DFT results

When an O vacancy with an extra NH near the interface between amorphous InGaZnO4 and its amorphous SiO2 overlayer (structural model 2) (depth in a-SiO2 = 0.4 Å, relative to interface 1) is calculated with r2SCAN (remark: one site in one model; this method missed its lab check), the equilibrium N-H bond length, charge state 0 is 1.024 angstrom, the harmonic N–H stretching wavenumber in charge state 0 is 3396 cm-1, the N-H stretch wavenumber with anharmonic correction, charge 0 is 3247 cm-1, the harmonic N-D stretching-mode wavenumber in the 0 charge state is 2482 cm-1 and the anharmonic N-D LVM wavenumber, q = 0 is 2401 cm-1.

We ran r2SCAN with a full core hole on the O atom (of those within 4 Å) whose 1s level changes most at an O vacancy (charge 0) in amorphous 1:1:2 indium-gallium-zinc oxide (remark: such values missed their lab check; a learned potential made the glass; some sites may ionize in a larger cell; some sites aren't minima in HSE06; some sites include a lasting rearrangement of the glass) and found that its average shift in the center of gravity of the O K-edge absorption spectrum relative to the same atom without the defect (16 sites) is -0.01 eV, its shift of the intensity-weighted mean energy of the oxygen K-edge absorption from the same atom's defect-free value, minimum over 16 sites is -0.38 eV, its first-moment (centroid) shift ΔE of the O K-edge absorption versus the same atom in the defect-free host, highest of 16 sites is 0.67 eV and its variability (1 SD) of the shift in the intensity-weighted mean energy of the O K-edge absorption across 16 sites is 0.23 eV.

When a free-standing (111) film of 5 cation layers cut from monoclinic (P21/c) ZrO2 (at +1.5% biaxial strain, bare) is calculated with r2SCAN+rVV10 (remark: not checked against measurements), the cation layer 1 effective coordination number (layers numbered from the surface, mean of top and bottom) is 5.4, the cation layer 2 effective coordination number (layers numbered from the surface, mean of top and bottom) is 6.7 and the cation layer 3 effective coordination number (layers numbered from the surface, mean of top and bottom) is 6.7.

We ran transition-state theory on PBEsol on a single Ru adatom on Ir(110) (remark: the same calculation in r2SCAN+rVV10 missed its lab check on barriers; functionals disagree on its spin; the prefactor is assumed, and may be tenfold off) and found that its rate per path of the adatom exchange mechanism with a surface-layer atom at 25 °C is 2.8e-07 s⁻¹, its rate per path of the adatom exchange mechanism with a surface-layer atom at 100 °C is 0.0015 s⁻¹, its rate per path of the adatom exchange mechanism with a surface-layer atom at 250 °C is 28 s⁻¹ and its rate per path of the adatom exchange mechanism with a surface-layer atom at 400 °C is 6500 s⁻¹.

When HfCl4 adsorbed on a full inhibitor layer of aniline (bound by aniline → C6H6N* + ½ H2; 2.6 per nm²) on bare Mo(110) surface (1.54 nm² supercell) is calculated with rev-vdW-DF2//r2SCAN+rVV10 (remark: not checked against measurements), the molecular adsorption energy (negative if bound) is -0.53 eV.

When the (O_{i}–C_{Si}) defect complex in low quartz (silicon(IV) oxide) (charge +1, spin 1/2, about C1 symmetry, nucleus: Si with 4 O at 1.61 Å, 3.2 Å from the atom with the most spin) is calculated with HSE06 (remark: the isotropic part lacks core polarization), the ²⁹Si A-tensor principal component of least magnitude is -0.36 MHz, the middle principal silicon-29 HFC value by magnitude is 0.65 MHz and the largest-magnitude principal component of A(²⁹Si) is 0.78 MHz.

We ran ωB97M-V//r2SCAN+rVV10 on H2S adsorbed on GaN(10-10) carrying a single OH on every top-layer Ga and a single H on every top-layer N (molecularly adsorbed at 1.01 per nm²) (remark: not checked against measurements) and found that its adsorption energy (negative if bound) is -0.39 eV.

We ran r2SCAN on wz-AlN:Mg,Ta with 16.7% Mg and 8.33% Ta as percentages of all cation sites ((0001) film, in-plane biaxial strain +1%, a single quasi-random Al36Mg8Ta4N48 configuration) (remark: the same calculation in r2SCAN+rVV10 missed its lab check) and found that its ε∞ perpendicular to c is 4.57 and its ε∞ parallel to c is 4.81.